Computed values

According to r²SCAN+U+rVV10, Rb2MnCl5 (No. 107) has a computed min. direct gap of 1.13 eV.
At the r²SCAN level, MgAg3Zn8 (P3m1) shows an average partial charge on magnesium by Bader partitioning of 1.60 e, an average partial charge on silver by Bader partitioning of -0.22 e and an average partial charge on zinc by Bader partitioning of -0.12 e.